First-principles data

At the ωB97M-V/SMD//B3LYP-D4 level, the third intermediate in the aqueous cleavage of the Hf-O bond of Hf(OH)3-OTi(OH)3 (a cluster model of doped or mixed HfO2) by HF2⁻ (3 further explicit waters, etchant at 1 mol/L, a path on which the metal first binds the new group; at this point: with the bond whole and a new group other than water on the metal) shows a Hf–O(leaving group) Wiberg bond index of 0.37, a q_IAO(central Hf) of 1.76 e and an IAO partial charge of the leaving oxygen atom of -0.81 e.
According to LAK on r2SCAN geometries, a Zn atom (bonded to 3 O; to 4 O without the defect; 3.77 Å from the defect) at an O vacancy holding one H (charge -1; as H on metal; the missing O was bonded to 1 In, 1 Ga and 1 Zn; nearest metals Zn at 1.8 Å, In at 1.8 Å, In at 2.8 Å, In at 2.9 Å and Ga at 3.1 Å) in amorphous In-Ga-Zn-O (In:Ga:Zn = 4:2:3) (remark: such values missed their lab check; a learned potential made the glass; metals trap two of the electrons, and in HSE06 such forms are almost never as stable as charge +1) has a nuclear quadrupole coupling constant C_Q of ⁶⁷Zn of 48.2 MHz.
According to PBE0-D3(BJ)//ωB97X-D3(BJ), gaseous AlFBr (name: bromofluoroaluminium) has an AIE of 8.15 eV.
According to LDA, Sn-alloyed anatase TiO₂ with 4 Sn on the Ti sublattice per 8 formula units (disorder modeled by one quasirandom supercell at zero stress) (remark: the same calculation in r2SCAN+rVV10 missed its lab check; these methods wrongly put other TiO2 phases below rutile) has a relative energy (rutile = 0) of 102.3 meV per formula unit.
At the r2SCAN + Boltzmann transport with electron-phonon scattering level, ZrCu₂Cd (Fm-3m, no. 225) (remark: this method missed its lab check) shows a phonon contribution to the electrical resistivity at 295 K of 16.2 μΩ-cm and an EMFP at 295 K (ρλ product / phonon-limited resistivity) of 9.75 nm.
According to ωB97M-V//ωB97X-D3(BJ), HC₃N⁺ → CN⁺ + C₂H (gas phase) (parent molecule: cyanoacetylene) (remark: not checked against measurements) has a D(0 K) of 9.36 eV.
At the r2SCAN level, an O atom (bonded to 2 In, 1 Ga and 1 Zn; to 1 In, 1 Ga and 1 Zn without the defect; 2.81 Å from the defect) at an O vacancy (charge 0; the missing O was bonded to 1 In, 1 Ga and 1 Zn; nearest metals Ga at 1.5 Å, Zn at 1.7 Å, In at 2.4 Å, Zn at 3.2 Å and In at 3.7 Å) in amorphous In-Ga-Zn-O (In:Ga:Zn = 5:1:6) (remark: not checked against measurements; a learned potential made the glass; with the core hole its sign may differ) shows an initial-state ΔBE(O 1s) vs. the O mean in the defect-free film of 0.17 eV and a ΔEB(O 1s, initial state) with respect to the same site in the defect-free cell of -0.05 eV.
According to r2SCAN, an O atom (bonded to 3 In and 1 Zn; 3.24 Å from the defect) at interstitial H (charge -1; as a hydroxyl; nearest metals Ga at 2.4 Å, In at 2.5 Å, In at 2.6 Å, Zn at 2.7 Å and In at 3.0 Å) in amorphous In-Ga-Zn oxide (In:Ga:Zn = 2:1:1) (remark: not checked against measurements; a learned potential made the glass; it may ionize in a larger cell; metals trap two of the electrons, and in HSE06 such forms are almost never as stable as charge +1; without the cell's charged background, about 0.2 eV higher per unit of positive charge; with the core hole its sign may differ) has an initial-state ΔBE(O 1s) vs. the O mean in the defect-free film of -0.09 eV and a ΔEB(O 1s, initial state) with respect to the same site in the defect-free cell of -0.29 eV.
According to harmonic transition-state theory on optB88-vdW//rev-vdW-DF2, the reaction NiCp2* → Ni(cyclo[CCHCHCHCH])(Cp)* + H* on Ni/Si-terminated NiSi(111) (remark: the same calculation in rev-vdW-DF2 missed its lab check on barriers) has a 200 °C forward rate constant, log10(k/s⁻¹) of 3.8, a 300 °C forward rate constant, log10(k/s⁻¹) of 5.4, a 400 °C forward rate constant, log10(k/s⁻¹) of 6.6, a 300 °C reverse rate constant per site at unit coverages, log10(k/s⁻¹) of -12.1 and a common logarithm of the reaction probability per molecule striking the surface from the gas at 300 °C of 0.0.
According to r2SCAN with HSE06 band edges, the Br_O defect in alpha-niobium dioxide (I4₁/a, no. 88) (occupying 16f with 3 Nb neighbours at an average 2.04 Å) (remark: a lower state may be missing; a further charge may be stable; this method missed its lab check) has a q_max (stable charge states) of 1 e and a lowest stable net charge of 0.00 e.
According to PBE0-D3(BJ)//ωB97X-D3(BJ), gaseous ZrCl3(OEt) (name: trichloro(ethoxo)zirconium) (remark: not checked against measurements) has a VIE of 10.69 eV, an AIE of 10.08 eV, a vertical electron affinity (VEA) of 0.27 eV, an adiabatic EA of 0.96 eV and a vertical photodetachment energy of the anion of 1.87 eV.
At the transition-state theory on HSE06-D3(BJ)//r2SCAN+rVV10 level, H2 adsorbed on a full inhibitor layer of acetylacetone (enol) (bound by Hacac + OH* → C5H7O2* + H2O; 3.3 per nm²) on OH-terminated amorphous HfO₂ (6.7 OH nm⁻²) (supercell area 1.19 nm², p_gas = 10 Pa) (remark: r2SCAN+rVV10 missed its lab check on layers' densities and losses; one patch of a glass that a learned potential made) shows a log10 of the equilibrium fractional coverage of the molecular (non-dissociated) precursor state at 250 °C, ignoring its reactions of -8.0.
At the r2SCAN level, F on O's site next to Zn on In's site in bixbyite In2O3 (Ia-3) (charge 0, on the In site with 6 O at 2.13 to 2.23 Å, atom: Zn with 5 O at 2.04 to 2.23 Å and 1 F at 2.61 Å, part of the defect) shows a Zn Bader charge q (ground state) of 1.35 e.
According to LAK + defect scattering theory, Nb on Cu's site in CuAl2 (I4/mcm) (remark: not checked against measurements) has a Tr(Δρ0)/(3c) (c → 0) of 20.4 μΩ cm per at.%.
According to PBE0-D3(BJ) on r2SCAN+rVV10 geometries, the reaction Si-CH3 + HF → Si-F + CH4 of one molecule with one Si-CH3 bond in hydrogenated amorphous silicon carbonitride (SiCN:H) with 39% H (modelled as Si36N22C28H54) (mean over 3 typical bonds) (remark: the same calculation in r2SCAN+rVV10 missed its lab check on reaction energies; the glass is a bond-switching model) has an energy of reaction (referenced to the free gas and pristine glass, with the byproduct desorbed to the gas phase, negative when favorable) of -1.50 eV.
At the r2SCAN-D4//PBE0-D3(BJ) level, the gas-phase reaction CH3C(CH2)OH → CH2CCH2 + H2O (remark: not checked against measurements) shows a ΔH_298K of reaction of 124.5 kJ mol⁻¹.
At the harmonic transition-state theory on r2SCAN+rVV10//rev-vdW-DF2 level, the reaction SiFI2* → SiI2* + F* on Si-terminated NbSi2(10-12) (remark: the same calculation in rev-vdW-DF2 missed its lab check on barriers) shows a 200 °C forward rate constant, log10(k/s⁻¹) of 5.9, a 300 °C forward rate constant, log10(k/s⁻¹) of 7.1 and a 400 °C forward rate constant, log10(k/s⁻¹) of 7.9.
According to r2SCAN+rVV10 with PBEsol's Born charges and ε∞, Sc-doped rutile TiO₂ with 2 Sc replacing Ti and 1 O vacancy per 8 formula units (lowest arrangement found, (110) film clamped to the lattice of RuO2, space group Imm2, the ideal rutile cell's axes a ≤ b, single domain at 0 K and fixed strain) (remark: this method missed its lab check; for one orientation of the dopants; undoped rutile TiO2 comes out much too soft) has a lowest principal value of the static dielectric constant κ of 17.9, a median eigenvalue of the static permittivity tensor εs of 35.1 and a largest eigenvalue of the static dielectric tensor of 43.1.
At the CCSD(T)//ωB97X-D3(BJ) level, the gas-phase dissociative ionization e⁻ + SiBrI3 → SiI3⁺ + Br + 2 e⁻ (remark: not checked against measurements) shows a 0 K thermochemical limit for the reaction of 10.73 eV.
According to PBEsol + Boltzmann transport with a constant relaxation time, ZrPtAl (P-62m) (r2SCAN structure) (remark: the same calculation in r2SCAN missed its lab check on Hall coefficients for a constant mean free path; so anisotropic that a polycrystal's value can lie far from the mean) has a normal Hall coefficient at 295 K (low field along a, negative for n-type conduction) of 4.94 ×10⁻¹⁰ m³/C, a weak-field ordinary Hall constant at 295 K for a c-axis field (positive if hole-like) of 12.7 ×10⁻¹⁰ m³/C and a direction-averaged initial slope dρ_H/dB of the ordinary Hall resistivity at 295 K (negative if electron-like) of 7.53 ×10⁻¹⁰ m³/C.
According to transition-state theory on optB88-vdW//r2SCAN+rVV10 (no better than guessing on published processes), the initial uptake of Mo(CO)6 after the inhibitor pivalic acid (100 Pa; a full layer wherever it stays) on bare Mo(110) versus amorphous Si3N4 with 4.3 NH2 and 4.3 NH per nm² (precursor at 10 Pa) (remark: r2SCAN+rVV10 missed its lab check on sticking probabilities; first steps on ideal surfaces, not a film's selectivity; one patch of a glass that a learned potential made; the limits are for a further step that takes 1 s or no time; the slab has a lower form; this approach missed its lab check on selectivity; uptake on Mo(110) is rough; uptake on Si3N4 is rough) has a lower bound on the base-10 logarithm of the uptake rate on Mo(110) relative to Si₃N₄ at 150 °C of -6.2 and a maximum log10 ratio of uptake rates, Mo(110) over Si₃N₄, at 150 °C (upper bound) of 3.8.
At the PBE0-D3(BJ) level, gaseous CH3Cl shows a carbon-hydrogen bond length of 1.09 angstrom and a carbon-chlorine bond length of 1.77 angstrom.
According to HSE06 on r2SCAN geometries, an O atom (bonded to 4 Zn; 3.17 Å from the defect) at interstitial H (charge +1; as a hydroxyl; nearest metals Zn at 2.3 Å, Ga at 2.4 Å, Ga at 2.8 Å, Zn at 3.0 Å and Zn at 3.1 Å) in amorphous gallium zinc oxide with an atomic Ga:Zn ratio of 1:2 (remark: such values missed their lab check; a learned potential made the glass; includes a lasting rearrangement of the glass) has a ¹⁷O quadrupole coupling C_Q (eQV_zz/h) of -1.57 MHz.
At the PBEsol ΔSCF on r2SCAN+rVV10 geometries level, a Cl atom (in Cl4Mo; bonded to Mo, and to Mo of the surface; one of 2 alike) of the adsorbed product of the step MoCl5 → MoCl4* + Cl* on bare (110)-oriented molybdenum surface (coverage = 0.89/nm2) (remark: its lab check passed, but had no case like this; the product may have lower forms) shows a Cl 2p3/2 binding energy (referenced to the Fermi level, calibrated to one measured line) of 198.97 eV.